DFT results

hybrid DFT (HSE06) gives MgMn2P2O8F2 (P-1) a unit-cell parameter a of 5.074 Å, a lattice constant b of 5.329 Å and a c lattice constant of 7.233 Å.